Computed values

We ran SevenNet-l3i5 (machine-learned potential) on orthorhombic HfGeSi2O8 [No. 21] and found that its formation energy is -2.42 eV/atom.
When orthorhombic Ti2Ni2GeSi [No. 31] is calculated with DFT (PBEsol) (remark: doubtful: it includes the strain energy of another functional's geometry), the formation energy is -0.82 eV/atom.
When trigonal Al2Ga2Te2SeS [No. 156] is calculated with PBE+D3(BJ), the formation energy is -0.43 eV/atom.
When tetragonal GaAl4As5 [No. 82] is calculated with DFT (PBEsol), the formation energy is -0.41 eV/atom.
When a sheet of VS2 [P-3m1] (1 layer) is calculated with SevenNet-l3i5 (machine-learned potential) (remark: doubtful: it includes the strain energy of another functional's geometry), the formation energy is -0.85 eV/atom.
When a sheet of monoclinic Sc2Bi2As3I3 [No. 12] (1 layer thick) is calculated with PBE+D3(BJ), the formation energy is -0.70 eV/atom.
When TiSTe [P3m1] is calculated with MACE-MPA-0 (machine-learned potential) (remark: doubtful: it includes the strain energy of another functional's geometry), the formation energy is -1.00 eV/atom.
When a sheet of HfTiGe2Te8 is calculated with LDA+SOC (remark: doubtful: it includes the strain energy of another functional's geometry), the formation energy is -0.33 eV/atom.
We ran DFT (PBEsol) on orthorhombic MgCd3O4 [No. 38] and found that its formation energy is -1.40 eV/atom.
When rhombohedral Zr2Ta3 [No. 166] is calculated with SevenNet-0 (machine-learned potential), the formation energy is 0.12 eV/atom.
We ran PBE+SOC on monoclinic SnSiGeC3 [No. 8] (remark: doubtful: it includes the strain energy of another functional's geometry) and found that its formation energy is 0.40 eV/atom.
We ran PET-MAD-S 1.6 (machine-learned potential) on tetragonal Th2Al [No. 140] and found that its formation energy is -0.33 eV/atom.
We ran DFT (PBE) on orthorhombic Li4GeS3O [No. 36] and found that its formation energy is -1.23 eV/atom.
We ran RPBE on monoclinic Ti2Mo3 [No. 12] (remark: doubtful: it includes the strain energy of another functional's geometry) and found that its formation energy is -0.04 eV/atom.
When monoclinic LaBr2Cl [No. 6] is calculated with DFT (PBE) (remark: doubtful: it includes the strain energy of another functional's geometry), the formation energy is -2.22 eV/atom.
We ran DFT (PBE) on trigonal Sn3Ge2Si [No. 156] and found that its formation energy is 0.06 eV/atom.
When Mg5Zn3Se6Te2 [P1] is calculated with PET-OMat-S+D3(BJ) (machine-learned potential), the formation energy is -0.90 eV/atom.
We ran revPBE+D3(BJ) on tetragonal Mg3H2Cl4 [No. 139] (remark: doubtful: it includes the strain energy of another functional's geometry) and found that its formation energy is -1.15 eV/atom.
When orthorhombic Ta3W2C5 [No. 71] is calculated with revPBE, the formation energy is -0.32 eV/atom.
We ran DFT (PBEsol) on orthorhombic Co2P [No. 62] and found that its formation energy is -0.63 eV/atom. In the lab, Co2P (Pnma) shows a formation enthalpy of -45 kcal/mol (298 K).
When tetragonal Ca2WMoO8 [No. 82] is calculated with DFT (r2SCAN) (remark: doubtful: it includes the strain energy of another functional's geometry), the formation energy is -2.83 eV/atom.
We ran DFT-LDA on Mo2CoPtSi8 [P2/m] and found that its formation energy is -0.26 eV/atom.
We ran DFT (r2SCAN) on orthorhombic Nb3CN2 [No. 38] and found that its formation energy is -0.99 eV/atom.
We ran DFT (PBE) on orthorhombic HfZrVTiO8 [No. 35] and found that its formation energy is -2.97 eV/atom.